We ran RPBE at r2SCAN's lattice on Hf on Si's site next to P on Si's site in beta-Si3N4 (P63/m) (charge +1, C1 but nearly Cs symmetry) and found that its average distance between the defect P atom and 4 neighboring N atoms is 1.648 Å.